Calculated properties

Compound & Symmetry & Theory & Neptunium 6d occupation number per atom & Mean energy of the filled neptunium 6d states measured from the valence band edge [eV] & Neptunium 5f occupation number per atom & Mean energy of the filled neptunium 5f states measured from the valence band edge [eV] & Oxygen 2p occupation number per atom & Mean energy of the filled oxygen 2p states measured from the valence band edge [eV] \\
\hline
CaNp$_4$O$_{12}$ & C2/m, #12 & r²SCAN+U & 1.5 & -3.91 & 3.6 & -1.96 & 4.5 & -2.96 \\